Computed values

titanium aluminum nitride Ti2AlN in P63/mmc, #194, cadmium diffusing by the vacancy mechanism, on Al's site, paired with a vacancy of Al by r²SCAN (remark: not checked against measurements) → impurity–vacancy binding energy (positive if attractive) 0.08 eV